Relaxed structures from a DFT study of interstitial O in amorphous Ga-Zn oxide (Ga:Zn = 1:2)

They can include metastable forms and reference structures, such as a clean host or a free molecule. Learned potentials proposed many of the starting structures, and made any amorphous part.

A periodic cell (Ga24O85Zn48), relaxed in r2SCAN:
157
Lattice="12.6194 0 0 0 12.6194 0 0 0 12.6194" pbc="T T T"
O 3.035 0.035 0.112
O 3.12 3.346 0.232
O 8.414 12.172 0.237
Ga 9.9 0.594 0.309
Zn 2.006 1.768 0.268
Zn 3.564 7.445 0.288
Zn 11.789 10.325 0.297
O 1.708 8.64 0.427
O 6.758 9.436 0.491
Ga 2.306 10.894 0.495
Zn 7.67 7.683 0.906
Zn 4.741 0.519 1.003
O 11.901 3.76 1.008
Zn 8.421 10.436 1.037
O 2.296 6.085 1.076
O 9.454 8.597 1.061
Ga 5.98 3.627 1.435
O 11.768 7.106 1.508
Ga 5.224 9.754 1.47
Ga 1.069 7.343 1.609
O 0.853 1.241 1.745
Ga 3.104 4.544 1.656
O 10.298 1.433 1.893
O 4.898 5.074 1.854
O 5.329 2.015 2.027
Ga 11.973 2.226 2.036
O 4.455 8.217 2.108
O 11.861 9.858 2.107
Zn 11.411 5.226 2.177
O 5.209 11.448 2.214
O 2.112 10.954 2.3
O 7.488 3.826 2.469
Ga 10.719 8.496 2.457
O 7.367 6.985 2.7
O 8.1 10.4 2.942
Zn 1.536 0.083 3.076
Zn 5.371 6.48 3.127
O 2.798 3.672 3.219
Zn 0.833 9.832 3.183
Zn 6.838 11.876 3.235
O 7.972 0.701 3.291
Ga 8.018 5.34 3.382
O 9.837 5.349 3.383
O 1.484 7.774 3.387
Zn 4.162 2.337 3.549
Ga 9.717 1.135 3.691
O 0.089 5.29 3.662
Zn 8.022 8.559 3.718
O 3.314 0.655 3.832
Zn 7.309 2.397 3.801
O 11.918 2.592 3.819
Zn 3.42 8.365 3.863
Zn 3.998 11.478 3.86
Zn 1.017 3.597 3.952
O 10.007 8.751 4.129
O 10.646 12.288 4.199
Zn 9.49 10.815 4.281
Zn 10.669 3.962 4.467
O 6.715 5.378 4.738
O 9.166 2.564 4.812
Ga 0.7 6.623 4.763
O 4.407 6.983 4.832
O 6.534 8.822 4.854
O 3.311 10.018 4.863
O 5.721 2.241 4.997
O 0.352 9.639 4.982
O 1.191 12.138 4.988
O 5.759 11.799 5.058
Zn 2.252 1.047 5.511
Zn 11.947 12.285 5.588
O 1.605 2.835 5.656
Zn 6.203 7.093 5.685
Zn 11.341 9.001 5.733
Ga 1.777 10.336 5.843
O 1.946 5.882 5.891
Ga 6.627 10.327 5.852
O 8.416 10.782 5.944
Zn 6.102 3.947 5.959
O 12.021 7.221 5.967
Ga 5.444 0.735 6.074
Zn 2.752 4.233 6.252
O 11.087 4.03 6.382
Zn 3.377 7.047 6.553
Zn 12.571 2.805 6.742
O 11.101 10.711 6.734
O 3.73 0.908 6.806
Zn 9.336 3.159 6.766
O 12.028 1 6.947
Zn 11.265 5.829 7.048
O 4.415 3.816 7.109
O 2.163 8.545 7.097
O 7.61 3.978 7.182
O 7.247 7.066 7.314
Ga 9.401 10.678 7.5
O 6.194 9.868 7.572
O 1.657 11.043 7.572
O 6.261 0.435 7.695
Ga 7.894 5.527 8.11
Ga 0.753 7.851 8.143
Zn 2.913 12.348 8.124
O 4.181 6.584 8.24
Zn 3.829 2.357 8.345
O 9.723 5.703 8.304
Zn 12.432 10.918 8.277
Zn 10.859 0.656 8.365
Zn 7.946 0.806 8.415
O 1.051 3.185 8.381
O 0.057 6.176 8.446
Ga 7.283 8.588 8.374
O 9.535 2.163 8.493
O 9.05 9.156 8.512
Zn 5.025 4.917 8.638
O 12.074 9.043 8.612
O 9.332 12.12 8.591
Zn 2.863 9.652 8.676
Zn 5.765 11.401 8.711
Ga 0.725 4.709 9.346
O 3.911 11.121 9.359
O 2.882 1.087 9.514
Zn 1 1.617 9.464
O 12.404 12.509 9.495
O 6.731 5.345 9.602
O 1.885 8.309 9.737
Zn 10.548 8.57 9.703
Zn 3.127 6.824 9.831
O 4.685 3.317 9.928
Ga 10.384 5.403 9.999
O 6.492 8.241 9.98
O 7.491 1.649 10.291
Ga 9.161 2.482 10.268
O 2.177 5.19 10.257
O 6.775 11.132 10.288
O 11.841 4.353 10.371
O 9.174 4.222 10.757
Ga 6.07 6.674 10.764
O 10.096 6.993 10.788
Zn 3.766 12.503 10.86
Ga 5.875 2.375 10.964
Zn 0.902 8.958 11.24
Zn 6.108 9.66 11.211
Zn 3.517 4.345 11.278
Ga 12.605 12.507 11.333
O 0.594 1.66 11.449
O 4.355 6.327 11.355
Zn 7.224 12.528 11.418
O 11.598 9.091 11.465
O 10.248 1.795 11.557
O 5.381 0.749 11.699
Zn 7.722 4.788 11.711
Zn 11.785 3.088 11.828
O 4.239 9.025 11.788
O 1.039 10.996 11.775
O 7.145 6.461 12.239
O 6.441 3.506 12.288
Zn 10.739 7.632 12.425
O 11.292 12.098 12.515
O 4.069 10.253 12.61

A periodic cell (Ga24O85Zn48), relaxed in HSE06:
157
Lattice="12.6194 0 0 0 12.6194 0 0 0 12.6194" pbc="T T T"
O 4.047 10.248 0.016
O 3.05 0.078 0.097
O 3.124 3.353 0.235
O 8.424 12.168 0.227
Ga 9.902 0.593 0.304
Zn 1.99 1.792 0.269
Zn 3.524 7.459 0.294
Zn 11.807 10.337 0.295
O 1.689 8.562 0.44
O 6.742 9.434 0.496
Ga 2.324 10.982 0.496
Zn 7.66 7.682 0.904
Zn 4.771 0.523 0.994
O 11.869 3.749 1.007
Zn 8.409 10.432 1.032
O 2.3 6.053 1.099
O 9.445 8.597 1.056
Ga 5.992 3.629 1.44
O 11.749 7.098 1.512
Ga 5.214 9.754 1.474
Ga 1.053 7.281 1.629
Ga 3.121 4.53 1.672
O 0.85 1.256 1.752
O 10.305 1.412 1.895
O 4.909 5.063 1.869
O 5.336 2.023 2.023
Ga 11.964 2.226 2.038
O 4.458 8.221 2.114
O 11.85 9.856 2.099
Zn 11.398 5.216 2.187
O 5.206 11.446 2.215
O 2.094 10.972 2.286
Ga 10.714 8.497 2.441
O 7.492 3.828 2.476
O 7.372 6.977 2.7
O 8.096 10.396 2.939
Zn 1.538 0.09 3.079
Zn 5.368 6.485 3.131
O 7.958 0.699 3.25
O 2.82 3.659 3.23
Zn 0.833 9.806 3.154
Zn 6.839 11.861 3.248
Ga 8.016 5.339 3.387
O 9.831 5.319 3.397
O 1.482 7.785 3.383
Zn 4.179 2.324 3.549
O 0.162 5.315 3.578
Ga 9.693 1.106 3.675
Zn 8.025 8.556 3.711
O 3.315 0.655 3.842
Zn 7.312 2.387 3.794
O 11.929 2.617 3.808
Zn 1.027 3.612 3.95
Zn 3.417 8.364 3.868
Zn 4.008 11.486 3.865
O 10.007 8.75 4.109
O 10.629 12.278 4.194
Zn 9.494 10.791 4.281
Zn 10.631 3.915 4.472
O 6.725 5.375 4.746
Ga 0.704 6.615 4.743
O 9.157 2.521 4.817
O 4.418 6.997 4.841
O 6.557 8.818 4.867
O 3.294 10.029 4.853
O 5.738 2.23 5.006
O 0.353 9.663 4.967
O 1.184 12.164 4.992
O 5.769 11.789 5.067
Zn 2.261 1.065 5.513
Zn 11.93 12.285 5.581
O 1.594 2.844 5.665
Zn 6.219 7.091 5.69
Zn 11.363 8.983 5.717
Ga 1.764 10.385 5.813
O 1.954 5.884 5.865
O 11.976 7.181 5.883
Ga 6.641 10.319 5.859
O 8.421 10.782 5.947
Zn 6.111 3.939 5.965
Ga 5.455 0.726 6.076
Zn 2.753 4.237 6.244
O 11.071 4.03 6.375
Zn 3.364 7.053 6.558
Zn 12.552 2.796 6.741
O 11.101 10.693 6.732
O 3.743 0.903 6.803
Zn 9.335 3.155 6.78
O 11.994 0.995 6.939
Zn 11.263 5.834 7.039
O 4.416 3.816 7.109
O 2.156 8.535 7.122
O 7.614 3.985 7.189
O 7.253 7.066 7.329
Ga 9.406 10.668 7.497
O 6.205 9.861 7.573
O 1.665 11.046 7.555
O 6.266 0.428 7.694
Ga 7.899 5.529 8.117
Zn 2.919 12.349 8.119
O 4.184 6.581 8.237
Ga 0.775 7.862 8.199
Zn 3.87 2.347 8.344
O 9.725 5.701 8.31
Zn 12.442 10.911 8.262
Zn 10.855 0.646 8.376
Zn 7.95 0.797 8.423
O 0.981 3.188 8.397
O 0.071 6.186 8.423
Ga 7.284 8.584 8.385
O 9.53 2.152 8.502
O 9.044 9.16 8.519
Zn 5.023 4.916 8.641
O 12.078 9.041 8.618
O 9.33 12.107 8.585
Zn 2.866 9.656 8.665
Zn 5.771 11.388 8.711
Ga 0.711 4.723 9.346
O 3.911 11.132 9.35
O 2.883 1.098 9.498
Zn 1.005 1.628 9.477
O 12.411 12.504 9.493
O 6.73 5.351 9.602
Zn 10.549 8.584 9.713
Zn 3.134 6.82 9.828
O 1.9 8.319 9.762
O 4.698 3.313 9.938
Ga 10.375 5.416 10.006
O 6.477 8.239 9.981
O 2.189 5.176 10.222
O 7.494 1.653 10.293
Ga 9.157 2.486 10.269
O 6.759 11.13 10.3
O 11.846 4.404 10.403
O 9.173 4.222 10.748
Ga 6.066 6.672 10.766
O 10.096 7.002 10.789
Zn 3.782 12.533 10.842
Ga 5.888 2.384 10.973
Zn 6.095 9.652 11.215
Zn 3.512 4.357 11.284
Zn 0.919 8.944 11.283
Ga 12.6 12.508 11.326
O 4.353 6.339 11.361
Zn 7.236 12.529 11.408
O 0.583 1.658 11.45
O 11.61 9.095 11.47
O 10.235 1.803 11.562
O 5.396 0.757 11.695
Zn 7.73 4.791 11.718
Zn 11.77 3.1 11.823
O 4.212 9.069 11.805
O 1.039 11.007 11.806
O 7.154 6.466 12.225
O 6.458 3.503 12.298
Zn 10.741 7.645 12.424
O 11.283 12.099 12.492

A periodic cell (Ga24O85Zn48, charge -1, net moment 1 μB), relaxed in r2SCAN:
157
Lattice="12.6194 0 0 0 12.6194 0 0 0 12.6194" pbc="T T T"
O 3.111 0.007 0.035
O 3.161 3.312 0.239
O 8.396 12.232 0.235
Ga 9.912 0.621 0.275
Zn 2.043 1.73 0.265
Zn 11.736 10.298 0.261
Zn 3.548 7.453 0.375
O 1.775 8.501 0.408
Ga 2.506 10.82 0.379
O 6.743 9.434 0.471
O 9.817 5.687 0.589
Zn 7.717 7.706 0.908
Zn 4.786 0.544 0.977
Zn 8.389 10.466 1.001
O 12.027 3.732 1.061
O 2.296 6.007 1.133
O 9.454 8.702 1.063
Ga 6.053 3.647 1.444
Ga 5.169 9.748 1.397
O 11.812 7.179 1.62
Ga 1.065 7.265 1.629
O 0.892 1.167 1.724
Ga 3.135 4.494 1.684
O 10.357 1.401 1.881
O 4.917 5.043 1.901
O 5.37 2.035 2.013
Zn 11.16 5.255 2.01
Ga 12.039 2.186 2.053
O 4.459 8.189 2.12
O 11.87 9.973 2.102
O 2.224 10.887 2.207
O 5.226 11.451 2.17
Ga 10.749 8.58 2.425
O 7.527 3.871 2.526
O 7.363 7.025 2.721
O 8.093 10.458 2.927
Zn 1.618 12.616 3.02
Zn 5.382 6.496 3.145
Zn 0.884 9.818 3.096
O 2.799 3.617 3.236
Zn 6.851 11.936 3.183
O 8.008 0.744 3.326
Ga 8.028 5.404 3.424
O 1.494 7.747 3.396
Zn 4.215 2.327 3.542
O 9.836 5.386 3.511
O 12.594 5.233 3.616
Ga 9.772 1.178 3.699
Zn 8.013 8.618 3.69
O 3.362 0.64 3.811
O 11.932 2.514 3.846
Zn 4.055 11.458 3.84
Zn 7.381 2.448 3.861
Zn 3.407 8.364 3.862
Zn 1.008 3.605 3.953
O 10.005 8.819 4.096
O 10.649 12.313 4.238
Zn 9.479 10.856 4.265
Zn 10.783 4.002 4.465
Ga 0.628 6.583 4.698
O 9.221 2.604 4.831
O 6.699 5.442 4.765
O 4.397 7.01 4.866
O 6.533 8.868 4.853
O 0.357 9.691 4.906
O 3.317 10.027 4.857
O 5.747 2.282 5
O 1.22 12.165 4.953
O 5.785 11.827 5.051
Zn 2.281 1.077 5.464
Zn 11.351 9.029 5.647
Zn 11.979 12.308 5.58
O 1.607 2.849 5.673
Zn 6.189 7.163 5.721
O 1.898 5.858 5.815
Ga 1.767 10.379 5.801
O 11.969 7.23 5.884
Ga 6.648 10.357 5.865
Zn 6.116 3.992 5.968
O 8.436 10.802 5.958
Ga 5.462 0.763 6.055
Zn 2.758 4.253 6.25
O 11.139 4.059 6.4
Zn 3.269 7.078 6.511
O 11.122 10.688 6.75
O 3.751 0.945 6.785
Zn 12.589 2.814 6.78
Zn 9.366 3.238 6.775
O 12.084 0.989 6.972
Zn 11.274 5.881 7.04
O 4.423 3.848 7.118
O 2.103 8.589 7.108
O 7.63 4.042 7.177
O 7.226 7.179 7.357
Ga 9.414 10.686 7.514
O 1.664 11.092 7.537
O 6.189 9.938 7.595
O 6.283 0.51 7.684
Ga 7.871 5.602 8.114
Zn 2.894 12.416 8.102
O 9.716 5.751 8.249
O 4.011 6.6 8.212
Ga 0.762 7.927 8.248
Zn 12.446 10.972 8.267
Zn 10.886 0.691 8.382
Zn 7.981 0.865 8.399
Zn 3.934 2.395 8.363
O 0.994 3.254 8.447
O 9.58 2.205 8.493
O 0.063 6.248 8.452
Ga 7.213 8.659 8.495
Zn 4.98 5.018 8.614
O 8.998 9.229 8.603
Zn 2.854 9.717 8.649
O 9.351 12.157 8.576
Zn 5.768 11.489 8.697
O 12.097 9.126 8.758
O 3.901 11.187 9.337
Ga 0.675 4.785 9.402
O 2.918 1.171 9.486
Zn 1.016 1.668 9.499
O 6.627 5.486 9.508
O 12.458 12.54 9.508
O 1.926 8.386 9.787
Zn 10.527 8.626 9.758
Zn 3.146 6.871 9.897
O 4.72 3.417 9.992
Ga 10.275 5.432 9.985
O 6.318 8.342 10.08
O 7.507 1.694 10.254
Ga 9.145 2.581 10.259
O 6.641 11.217 10.348
O 11.77 4.441 10.418
O 2.117 5.269 10.353
O 8.942 4.328 10.596
O 9.928 7.056 10.697
Zn 3.876 0.006 10.808
Ga 6.14 6.67 10.848
Ga 6.01 2.576 11.02
Zn 3.443 4.327 11.278
Zn 0.862 8.888 11.309
Zn 5.837 9.799 11.284
Zn 7.212 0.002 11.416
O 4.354 6.522 11.436
Ga 0.046 12.482 11.35
O 0.602 1.66 11.475
O 10.206 1.929 11.601
O 11.567 8.867 11.615
O 5.418 0.934 11.707
O 1.038 10.939 11.83
Zn 11.786 3.152 11.873
Zn 8.289 4.884 12.342
O 7.159 6.432 12.304
O 6.733 3.586 12.367
O 11.225 12.062 12.374
Zn 10.552 7.369 12.474
O 4.113 9.941 12.468

A periodic cell (Ga24O85Zn48, charge -1, net moment 1 μB), relaxed in HSE06:
157
Lattice="12.6194 0 0 0 12.6194 0 0 0 12.6194" pbc="T T T"
O 3.119 0.04 0.04
O 3.154 3.323 0.249
O 8.425 12.221 0.213
Ga 9.921 0.63 0.273
Zn 2.03 1.744 0.274
Zn 11.777 10.344 0.281
Zn 3.525 7.435 0.388
O 1.758 8.475 0.4
Ga 2.518 10.87 0.384
O 6.729 9.452 0.475
O 9.746 5.579 0.621
Zn 7.663 7.725 0.908
Zn 4.804 0.539 0.975
O 12.053 3.708 1.037
Zn 8.384 10.467 1.006
O 9.436 8.675 1.084
O 2.278 5.996 1.151
Ga 5.15 9.759 1.391
Ga 6.021 3.647 1.46
O 11.793 7.169 1.593
Ga 1.05 7.259 1.626
O 0.895 1.172 1.738
Ga 3.12 4.49 1.698
O 10.354 1.41 1.876
O 4.899 5.047 1.914
O 5.356 2.035 2.018
Ga 12.037 2.183 2.047
Zn 11.261 5.226 2.053
O 4.456 8.199 2.109
O 11.868 9.95 2.106
O 2.212 10.894 2.199
O 5.229 11.448 2.178
Ga 10.746 8.569 2.432
O 7.495 3.877 2.531
O 7.365 7.016 2.718
O 8.107 10.454 2.929
Zn 1.623 12.617 3.026
Zn 0.885 9.809 3.097
O 2.8 3.611 3.245
Zn 5.381 6.491 3.16
Zn 6.859 11.92 3.201
O 8.006 0.743 3.294
Ga 8.022 5.394 3.433
O 1.484 7.752 3.386
Zn 4.208 2.317 3.548
O 9.824 5.379 3.475
O 0.014 5.245 3.631
Ga 9.761 1.179 3.685
Zn 8.027 8.613 3.686
O 3.361 0.633 3.831
Zn 7.375 2.435 3.848
O 11.922 2.535 3.827
Zn 3.406 8.361 3.855
Zn 4.067 11.461 3.85
Zn 1.006 3.602 3.966
O 10.014 8.815 4.099
O 10.64 12.324 4.229
Zn 9.489 10.852 4.275
Zn 10.752 3.997 4.463
Ga 0.649 6.587 4.711
O 9.205 2.591 4.827
O 6.703 5.442 4.773
O 3.305 10.03 4.844
O 4.412 7.032 4.869
O 6.564 8.867 4.862
O 0.363 9.694 4.91
O 5.753 2.272 5.007
O 1.212 12.168 4.958
O 5.797 11.821 5.058
Zn 2.281 1.072 5.476
Zn 11.967 12.318 5.577
O 1.602 2.842 5.683
Zn 6.211 7.168 5.722
Zn 11.367 9.023 5.659
O 1.928 5.869 5.814
Ga 1.766 10.389 5.794
O 11.978 7.222 5.881
Ga 6.665 10.354 5.868
Zn 6.115 3.984 5.974
O 8.442 10.807 5.964
Ga 5.469 0.757 6.058
Zn 2.748 4.249 6.253
O 11.125 4.061 6.39
Zn 3.286 7.083 6.527
O 11.115 10.697 6.746
O 3.761 0.932 6.785
Zn 12.575 2.812 6.779
Zn 9.36 3.243 6.776
O 12.064 0.992 6.974
Zn 11.273 5.879 7.039
O 4.42 3.845 7.12
O 2.107 8.583 7.11
O 7.624 4.05 7.183
O 7.231 7.179 7.373
Ga 9.418 10.686 7.519
O 1.675 11.088 7.53
O 6.199 9.931 7.587
O 6.286 0.502 7.683
Ga 7.87 5.604 8.12
Zn 2.919 12.396 8.102
O 4.025 6.596 8.228
Ga 0.763 7.919 8.237
O 9.711 5.736 8.251
Zn 12.455 10.957 8.257
Zn 10.878 0.687 8.389
Zn 7.979 0.867 8.407
Zn 3.942 2.383 8.359
O 0.979 3.249 8.447
O 0.078 6.235 8.439
O 9.568 2.206 8.498
Ga 7.223 8.664 8.496
Zn 4.981 5.006 8.622
O 8.999 9.236 8.607
Zn 2.851 9.707 8.644
O 9.344 12.156 8.574
O 12.087 9.107 8.705
Zn 5.776 11.472 8.694
O 3.91 11.174 9.337
Ga 0.672 4.778 9.398
O 2.922 1.157 9.477
Zn 1.026 1.659 9.487
O 6.63 5.49 9.517
O 12.455 12.53 9.503
O 1.914 8.385 9.78
Zn 10.541 8.646 9.779
Zn 3.122 6.863 9.894
O 4.714 3.402 9.994
Ga 10.295 5.446 9.975
O 6.309 8.356 10.069
O 7.508 1.711 10.264
Ga 9.149 2.586 10.257
O 2.116 5.249 10.342
O 6.655 11.216 10.341
O 11.774 4.435 10.411
O 8.979 4.331 10.617
O 10.023 7.044 10.724
Zn 3.872 0.002 10.809
Ga 6.11 6.692 10.829
Ga 5.989 2.551 11.019
Zn 3.44 4.324 11.284
Zn 0.869 8.918 11.308
Zn 5.841 9.81 11.28
Ga 0.054 12.488 11.337
O 4.34 6.534 11.433
Zn 7.235 12.618 11.402
O 0.617 1.656 11.459
O 10.205 1.925 11.59
O 11.579 8.99 11.573
O 5.431 0.909 11.702
O 1.066 10.971 11.833
Zn 11.806 3.13 11.853
Zn 8.164 4.869 12.265
O 7.141 6.468 12.276
O 6.657 3.582 12.37
O 11.262 12.104 12.401
Zn 10.585 7.487 12.482
O 4.108 9.984 12.469

A periodic cell (Ga24O85Zn48, charge -2), relaxed in r2SCAN:
157
Lattice="12.6194 0 0 0 12.6194 0 0 0 12.6194" pbc="T T T"
O 3.115 0.006 0.036
O 3.164 3.32 0.241
Zn 11.714 10.261 0.248
O 8.396 12.23 0.238
Ga 9.918 0.611 0.283
Zn 2.053 1.735 0.253
Zn 3.529 7.456 0.367
O 1.755 8.473 0.412
Ga 2.52 10.812 0.376
O 6.777 9.392 0.467
O 9.564 5.888 0.657
Zn 7.913 7.541 0.898
Zn 4.794 0.53 0.973
Zn 8.38 10.452 1.001
O 11.942 3.773 1.052
O 9.488 8.768 1.074
O 2.306 5.997 1.165
Ga 5.209 9.72 1.382
Ga 6.076 3.631 1.464
O 0.898 1.213 1.724
Ga 3.148 4.481 1.702
O 11.815 7.146 1.663
Ga 1.051 7.235 1.656
O 10.365 1.412 1.876
O 4.929 5.019 1.923
Zn 10.937 5.279 1.917
O 5.375 2.017 2.013
Ga 12.035 2.233 2.044
O 4.459 8.182 2.114
O 11.903 9.964 2.091
O 2.235 10.902 2.204
O 5.248 11.435 2.155
Ga 10.785 8.565 2.423
O 7.532 3.859 2.563
O 7.371 7.017 2.74
O 8.097 10.47 2.937
Zn 1.607 0.016 3.009
Zn 5.4 6.522 3.102
Zn 0.906 9.817 3.09
Zn 6.862 11.957 3.173
O 8.038 0.748 3.348
O 2.807 3.604 3.252
O 1.509 7.733 3.424
Zn 4.23 2.32 3.546
Ga 8.036 5.397 3.459
O 9.83 5.426 3.591
Ga 9.81 1.211 3.71
Zn 8.033 8.624 3.663
O 3.365 0.637 3.798
O 11.931 2.511 3.844
O 12.607 5.229 3.792
Zn 4.053 11.454 3.802
Zn 7.414 2.448 3.909
Zn 3.415 8.36 3.854
Zn 1.022 3.606 3.985
O 10.035 8.825 4.1
O 10.677 12.326 4.221
Zn 9.489 10.883 4.25
Zn 10.865 4.074 4.47
O 6.702 5.422 4.794
Ga 0.685 6.594 4.78
O 4.419 7.017 4.849
O 3.328 10.031 4.838
O 9.24 2.611 4.854
O 6.565 8.862 4.85
O 0.363 9.702 4.896
O 1.228 12.165 4.942
O 5.749 2.27 5.007
O 5.781 11.826 5.036
Zn 2.296 1.065 5.46
Zn 11.353 9.053 5.642
Zn 11.992 12.312 5.577
O 1.623 2.834 5.697
Zn 6.218 7.152 5.696
Ga 1.783 10.36 5.799
Ga 6.655 10.362 5.845
O 1.948 5.883 5.914
O 8.432 10.842 5.937
Zn 6.106 3.979 5.982
Ga 5.465 0.749 6.058
O 12.116 7.316 6.072
Zn 2.751 4.246 6.296
O 11.166 4.051 6.418
Zn 3.35 7.105 6.523
O 11.111 10.726 6.725
O 3.756 0.934 6.788
Zn 12.599 2.8 6.793
Zn 9.377 3.262 6.777
O 12.1 0.976 6.989
O 4.423 3.829 7.142
Zn 11.286 5.864 7.052
O 2.13 8.606 7.061
O 7.608 4.003 7.202
O 7.227 7.16 7.353
Ga 9.406 10.709 7.494
O 1.658 11.097 7.527
O 6.19 9.931 7.571
O 6.288 0.488 7.683
Ga 7.854 5.579 8.117
Ga 0.697 7.895 8.067
Zn 2.9 12.403 8.099
O 9.701 5.671 8.203
O 4.035 6.603 8.234
Zn 12.439 10.975 8.253
Zn 10.884 0.695 8.39
Zn 7.979 0.884 8.393
Zn 3.922 2.387 8.387
O 9.582 2.21 8.499
O 1.001 3.238 8.463
O 0.042 6.225 8.483
Ga 7.219 8.652 8.471
Zn 4.974 5.004 8.632
O 8.991 9.243 8.557
O 9.345 12.167 8.574
O 12.08 9.116 8.65
Zn 2.811 9.707 8.662
Zn 5.767 11.462 8.694
O 3.896 11.169 9.33
Ga 0.654 4.765 9.42
O 2.915 1.149 9.493
Zn 1.013 1.647 9.506
O 6.619 5.484 9.519
O 12.452 12.524 9.518
O 1.866 8.371 9.725
Zn 10.553 8.621 9.703
Zn 3.068 6.866 9.865
O 4.708 3.414 10.01
Ga 10.259 5.449 9.961
O 6.306 8.347 10.049
O 7.5 1.698 10.251
Ga 9.139 2.589 10.263
O 6.648 11.218 10.345
O 11.739 4.423 10.414
O 2.095 5.247 10.364
O 8.938 4.334 10.598
O 9.895 7.083 10.596
Ga 6.086 6.689 10.829
Zn 3.881 12.594 10.808
Ga 5.996 2.565 11.03
Zn 3.471 4.393 11.313
Zn 0.864 8.863 11.287
Zn 5.915 9.779 11.305
Zn 7.225 0.004 11.41
O 4.291 6.507 11.407
Ga 0.054 12.462 11.362
O 0.595 1.65 11.48
O 10.2 1.906 11.59
O 11.576 8.886 11.558
O 5.418 0.913 11.701
O 1.066 10.932 11.815
Zn 11.768 3.139 11.872
Zn 8.218 4.932 12.295
O 6.991 6.431 12.339
O 6.727 3.556 12.379
Zn 10.508 7.394 12.413
O 11.237 12.052 12.395
O 4.121 9.926 12.472

A periodic cell (Ga24O85Zn48, charge -2), relaxed in HSE06:
157
Lattice="12.6194 0 0 0 12.6194 0 0 0 12.6194" pbc="T T T"
O 3.118 0.04 0.034
O 3.155 3.331 0.245
O 8.407 12.223 0.224
Ga 9.916 0.613 0.277
Zn 2.037 1.751 0.258
Zn 11.716 10.282 0.254
Zn 3.516 7.427 0.389
O 1.749 8.434 0.422
Ga 2.531 10.864 0.383
O 6.761 9.393 0.47
O 9.543 5.904 0.655
Zn 7.932 7.507 0.908
Zn 4.812 0.528 0.968
O 11.911 3.763 1.045
Zn 8.365 10.444 0.999
O 9.485 8.769 1.072
O 2.298 5.975 1.186
Ga 5.193 9.725 1.372
Ga 6.072 3.637 1.466
O 0.896 1.239 1.74
Ga 3.152 4.47 1.715
O 11.804 7.146 1.659
Ga 1.038 7.21 1.659
O 10.362 1.401 1.872
O 4.926 5.02 1.927
Zn 10.917 5.278 1.905
O 5.368 2.027 2.004
Ga 12.019 2.235 2.043
O 4.454 8.189 2.111
O 11.901 9.957 2.089
O 2.219 10.917 2.198
O 5.245 11.432 2.157
Ga 10.781 8.568 2.414
O 7.517 3.863 2.569
O 7.372 7.01 2.749
O 8.093 10.469 2.933
Zn 1.609 0.025 3.01
Zn 5.399 6.527 3.108
Zn 0.904 9.802 3.081
Zn 6.863 11.946 3.186
O 8.034 0.746 3.326
O 2.821 3.596 3.264
O 1.495 7.729 3.414
Zn 4.24 2.306 3.547
Ga 8.031 5.391 3.466
O 9.82 5.397 3.583
Ga 9.8 1.203 3.702
Zn 8.035 8.625 3.659
O 3.366 0.631 3.812
O 11.925 2.505 3.837
O -0.001 5.208 3.758
Zn 4.057 11.451 3.807
Zn 7.419 2.439 3.9
Zn 3.404 8.35 3.854
Zn 1.025 3.589 3.98
O 10.032 8.832 4.084
Zn 9.489 10.872 4.25
O 10.661 12.326 4.221
Zn 10.877 4.071 4.471
O 6.707 5.419 4.801
Ga 0.668 6.574 4.757
O 3.31 10.03 4.83
O 9.234 2.592 4.852
O 4.425 7.03 4.857
O 6.585 8.861 4.862
O 0.37 9.707 4.896
O 1.222 12.174 4.945
O 5.761 2.259 5.014
O 5.786 11.817 5.045
Zn 2.303 1.065 5.467
Zn 11.367 9.036 5.632
Zn 11.98 12.317 5.571
O 1.618 2.83 5.703
Zn 6.231 7.152 5.696
Ga 1.775 10.388 5.785
O 1.954 5.881 5.872
Ga 6.667 10.357 5.851
O 8.437 10.84 5.943
Zn 6.113 3.97 5.986
O 12.047 7.268 5.972
Ga 5.473 0.741 6.06
Zn 2.752 4.247 6.269
O 11.16 4.053 6.418
Zn 3.326 7.102 6.527
O 11.114 10.71 6.728
O 3.768 0.929 6.789
Zn 12.59 2.794 6.798
Zn 9.38 3.257 6.769
O 12.084 0.97 6.99
Zn 11.281 5.876 7.047
O 4.419 3.831 7.137
O 2.122 8.596 7.096
O 7.616 4.01 7.202
O 7.235 7.159 7.361
Ga 9.413 10.704 7.492
O 1.674 11.096 7.519
O 6.2 9.922 7.57
O 6.296 0.477 7.677
Ga 7.86 5.58 8.116
Zn 2.916 12.401 8.101
O 9.703 5.681 8.214
O 4.028 6.599 8.235
Ga 0.741 7.918 8.174
Zn 12.453 10.977 8.24
Zn 10.88 0.692 8.399
Zn 7.983 0.878 8.396
Zn 3.938 2.385 8.385
O 9.575 2.205 8.501
O 0.964 3.241 8.477
O 0.069 6.239 8.459
Ga 7.227 8.648 8.471
Zn 4.973 5.003 8.628
O 8.991 9.249 8.562
O 9.346 12.159 8.567
O 12.092 9.125 8.672
Zn 2.833 9.711 8.654
Zn 5.781 11.449 8.694
O 3.907 11.177 9.327
Ga 0.648 4.777 9.416
O 2.915 1.154 9.486
Zn 1.018 1.654 9.516
O 6.618 5.491 9.51
O 12.455 12.524 9.518
Zn 10.552 8.646 9.723
O 1.89 8.386 9.76
Zn 3.078 6.859 9.873
O 4.713 3.409 10.014
Ga 10.257 5.457 9.964
O 6.308 8.343 10.043
O 7.498 1.707 10.25
Ga 9.134 2.591 10.258
O 6.657 11.217 10.345
O 11.743 4.454 10.423
O 2.095 5.242 10.352
O 8.948 4.333 10.596
O 9.924 7.088 10.603
Ga 6.082 6.689 10.822
Zn 3.884 12.608 10.807
Ga 5.998 2.564 11.035
Zn 3.466 4.392 11.313
Zn 0.875 8.879 11.326
Zn 5.943 9.773 11.306
Zn 7.236 0.007 11.4
O 4.294 6.508 11.412
Ga 0.051 12.466 11.356
O 0.588 1.649 11.481
O 10.189 1.908 11.585
O 11.583 8.907 11.565
O 5.43 0.912 11.698
O 1.072 10.952 11.833
Zn 11.757 3.145 11.861
Zn 8.209 4.937 12.28
O 6.992 6.439 12.323
O 6.716 3.558 12.382
Zn 10.52 7.407 12.418
O 11.238 12.065 12.388
O 4.111 9.967 12.477
